DFT results

PET-MAD-S 1.6 (machine-learned potential) predicts that Si3Ge2Sn [P3m1, trigonal] (uniaxial [1-100] strain of +2.25%) has an energy relative to the unstrained cell of 3.624 meV/atom and a uniaxial stress, positive in tension of 2.282 GPa.